DFT results

[r²SCAN, against HSE06's band edges] BeIn2S4 (I-4), Zn on In's site: energy of the defect's acceptor level (E_VBM = 0) = 0.92 eV, deepest defect transition level, from the nearer of the VBM and CBM = 0.92 eV, acceptor-related emission peak energy = 1.26 eV, classical capture barrier = 0.56 eV